Simulation summary

* amorphous Al71Si15B14 oxide: r2SCAN (remark: a learned potential made the glass) zero-frequency dielectric constant 6.77
* amorphous Se₇Si₃₉Te₅₄: r²SCAN+rVV10 (remark: a learned potential made the glass) volumetric mass density 4.071 g/cm3, Young's modulus 18.3 GPa, CN_avg 2.78, mean bond length ⟨d⟩ 2.491 angstrom, formation energy -0.0167 eV per atom
* amorphous As₁₅S₈₅: r2SCAN (remark: a learned potential made the glass) zero-frequency dielectric constant 5.56
* amorphous Ag₂₂Ga₂₀Se₅₈: r²SCAN with HSE06's shift (remark: a learned potential made the glass; this method failed a lab check: Tauc gap, between like materials) calculated Tauc optical gap 1.08 eV
* amorphous Al₀.₆La₀.₄O₁.₅: r²SCAN+rVV10 (remark: a learned potential made the glass) volumetric mass density 4.700 g/cm3, Young's modulus 105 GPa, average number of nearest neighbors per cation 5.47, mean bond length ⟨d⟩ 2.174 angstrom, formation energy -3.48 eV per atom
* amorphous La55Hf45 oxynitride with 31% N: r²SCAN+rVV10 (remark: a learned potential made the glass) volumetric mass density 7.672 g/cm3, Young's modulus 105 GPa, average number of nearest neighbors per cation 6.11, mean bond length ⟨d⟩ 2.341 angstrom, formation energy -3.05 eV per atom
* amorphous Sb38Ge5Te57: r²SCAN with HSE06's shift (remark: a learned potential made the glass; this method failed a lab check: Tauc gap, between like materials) calculated Tauc optical gap 0.677 eV
* amorphous Si₀.₇₆Ca₀.₂₄OxNy (N/(N+O) = 0.52): r²SCAN with HSE06's shift (remark: a learned potential made the glass) calculated Tauc optical gap 5.05 eV, real part of the refractive index at 633 nm 1.828
* amorphous Al₀.₅₈Mg₀.₂₁Ti₀.₂₁O₁.₅: r²SCAN+rVV10 (remark: a learned potential made the glass) volumetric mass density 3.263 g/cm3, Young's modulus 127 GPa, average number of nearest neighbors per cation 4.74, mean bond length ⟨d⟩ 1.874 angstrom, formation energy -3.19 eV per atom
* amorphous S₇₈Sb₂₂: r²SCAN+rVV10 (remark: a learned potential made the glass) volumetric mass density 3.182 g/cm3, Young's modulus 14.7 GPa, mean bond length ⟨d⟩ 2.338 angstrom, formation energy -0.0471 eV per atom
* amorphous Ge₂₃In₆Se₇₁: r²SCAN+rVV10 (remark: a learned potential made the glass) volumetric mass density 4.345 g/cm3, Young's modulus 15.5 GPa, CN_avg 2.67, mean bond length ⟨d⟩ 2.430 angstrom, formation energy -0.214 eV per atom
* amorphous Hf₀.₅Y₀.₅OxNy (N/(N+O) = 0.35): r²SCAN+rVV10 (remark: a learned potential made the glass) volumetric mass density 7.451 g/cm3, Young's modulus 129 GPa, average number of nearest neighbors per cation 5.88, mean bond length ⟨d⟩ 2.227 angstrom, formation energy -3.02 eV per atom